Calculations on monoclinic (P21/c) ZrO2 with Ce on 6.25% of the cation sites, with the dopants filling adjacent cation planes in turn, normal to the polar phase's b axis (stress-free, Zr30Ce2O64 cell) with r²SCAN (remark: not checked against measurements) yield an ε∞ (mean) of 4.97.
Calculations on polar orthorhombic (Pca21) ZrO2 with Ta on 12.5% of the cation sites and N on 6.25% of the anion sites (stress-free, one quasi-random Zr28Ta4O60N4 cell) with r²SCAN (remark: not checked against measurements) yield an ε∞ (mean) of 5.36.
With GGA-PBEsol, we obtain for polar orthorhombic ZrO2 (space group 29) with cation-site Sc at 6.25% and compensating O vacancies on 1.56% of the O sublattice (stress-free, one quasi-random Zr30Sc2O63 cell) (remark: not checked against measurements) an ε∞ (mean) of 5.45.
With GGA-PBEsol, we obtain for tetragonal (P42/nmc) HfO2:Al with Al at a cation-site fraction of 18.8% and compensating V_O at an O-site fraction of 4.69% (stress-free, one quasi-random Hf26Al6O61 cell) (remark: not checked against measurements; the tetragonal cell is distorted, and is tetragonal only on average) an ε∞ (mean) of 4.74.
With r2SCAN+rVV10, we obtain for ZrO2 with the monoclinic P21/c structure, Sb acceptors on 18.8% of the cation sublattice, O-site vacancies (4.69%) providing charge compensation (stress-free, one quasi-random Zr26Sb6O61 cell) (remark: not checked against measurements) an ε∞ (mean) of 5.14.
With LDA, we obtain for Hf0.5Zr0.5O2 with the tetragonal P42/nmc structure (clamped to the polar phase's (111) plane at -2% biaxial strain, in its own lowest orientation, one quasi-random Hf16Zr16O64 cell) (remark: not checked against measurements; the tetragonal cell is distorted, and is tetragonal only on average) an ε∞ (mean) of 5.22.
Calculations on ZrO2 with the monoclinic P21/c structure and dual cation substitution by Gd (3.12%) and Nb (3.12%) (stress-free, one quasi-random Zr30GdNbO64 cell) with r2SCAN+rVV10 (remark: not checked against measurements) yield an ε∞ (mean) of 4.93.
Calculations on Si-substituted HfO2 with the tetragonal P42/nmc structure and an Si cation fraction of 6.25% (clamped to the polar phase's (111) plane at +1% biaxial strain, in its own lowest orientation, one quasi-random Hf30Si2O64 cell) with r²SCAN (remark: not checked against measurements; the tetragonal cell is distorted, and is tetragonal only on average) yield an ε∞ (mean) of 4.59.
Calculations on tetragonal P42/nmc Hf0.5Zr0.5O2 with Y and Ta substituting 6.25% and 6.25% of the cations, respectively (clamped to the polar phase's (001) plane at -2% biaxial strain, in its own lowest orientation, one quasi-random Hf14Zr14Y2Ta2O64 cell) with GGA-PBEsol (remark: not checked against measurements) yield an ε∞ (mean) of 5.37.
With GGA-PBEsol, we obtain for monoclinic (P21/c) HfO2 with Sc on 18.8% of the cation sites and compensating vacancies on 4.69% of the O sites (stress-free, one quasi-random Hf26Sc6O61 cell) (remark: not checked against measurements) an ε∞ (mean) of 4.82.
Calculations on polar o-Hf0.5Zr0.5O2 co-doped with cation-site Ta (6.25%) and anion-site N (3.12%) (stress-free, one quasi-random Hf15Zr15Ta2O62N2 cell) with LDA (remark: not checked against measurements) yield an ε∞ (mean) of 5.52.
Calculations on P21/c HfO2 co-doped with 12.5% Nb on the cation sublattice and 6.25% N on the anion sublattice (stress-free, one quasi-random Hf28Nb4O60N4 cell) with r²SCAN (remark: not checked against measurements) yield an ε∞ (mean) of 5.00.
Calculations on tetragonal (P42/nmc) ZrO2 with Ba on 3.12% of the cation sites and compensating vacancies on 1.56% of the O sites (clamped to the polar phase's (001) plane at +1% biaxial strain, in its own lowest orientation, one quasi-random Zr31BaO63 cell) with r2SCAN+rVV10 (remark: not checked against measurements; the tetragonal cell is distorted, and is tetragonal only on average) yield an ε∞ (mean) of 4.97.
With GGA-PBEsol, we obtain for polar Pca2₁ HfO2 with cation-site fractions of 6.25% La and 3.12% Mo (stress-free, one quasi-random Hf29La2MoO64 cell) (remark: not checked against measurements) an ε∞ (mean) of 5.28.
With LDA, we obtain for tetragonal (P42/nmc) Hf0.5Zr0.5O2 with Ga on 18.8% of the cation sites and compensating vacancies on 4.69% of the O sites (stress-free, one quasi-random Hf13Zr13Ga6O61 cell) (remark: not checked against measurements; the tetragonal cell is distorted, and is tetragonal only on average) an ε∞ (mean) of 5.06.
With LDA, we obtain for lanthanum- and gadolinium-doped Pca2_1 ZrO2 with the two dopants on 3.12% and 3.12% of the cation sites respectively and 1.56% of the O sites vacant for charge compensation (stress-free, one quasi-random Zr30LaGdO63 cell) (remark: not checked against measurements) an ε∞ (mean) of 5.45.